scalar-relativistic r²SCAN predicts that a free pair of neutral chromium and rubidium atoms (lowest electronic state found, the interaction energy over the bare nuclei's repulsion) (remark: not checked against measurements) has a screening function χ at an internuclear separation of 2 Å of 0.000419, a screening function χ at an internuclear separation of 2.2 Å of 0.000224, a screening function χ at an internuclear separation of 2.4 Å of 9.95e-05, a screening function χ at an internuclear separation of 2.6 Å of 1.32e-05 and a screening function χ at an internuclear separation of 2.8 Å of -4.78e-05.